Simulation summary

Ba3In2TeO9 in Immm by r²SCAN → electron effective mass along [100] 0.24 m_0, me* along b 0.25 m_0, electron effective mass along c 0.25 m_0